Computed values

compound & space group & functional & calculated band gap E$_g$ [eV] \\
\hline
La$_{10}$C$_2$O$_3$N$_5$ & C2/m & r2SCAN+rVV10 & 0.00 \\
TiSi$_2$O$_6$ & C2/c & DD-r2SCANH & 6.82 \\